DFT results

Al5C3N (P63mc, no. 186), neutral nitrogen vacancy, nitrogen-rich environment by r²SCAN => formation enthalpy 5.18 eV